Task: estimate the PBEsol ΔSCF on r²SCAN+rVV10 geometries result for a surface Ge atom (bonded to 3 Ge, and to Cl of the adsorbate; 0.5 Å below the adsorbate-free surface's top heavy atom) beside the adsorbed product of the step SiCl3* → SiCl2* + Cl* (earlier: Si2Cl6 dissociates at its bond to SiCl3; SiCl3 = trichlorosilyl) on p(2×2) asymmetric-dimer reconstruction of clean Ge(100) (θ = 0.78 nm⁻²) (remark: its lab check passed, but had no case like this; a 3p hole stands in for the 3d one; the product may have lower forms).
Answer: E_B(Ge 3d5/2) (adsorbate-free surface E_vac = 0, calibrated to one experimental line) 34.24 eV and Ge 3d5/2 chemical shift referenced to the substrate's own Ge 3d5/2 line 0.42 eV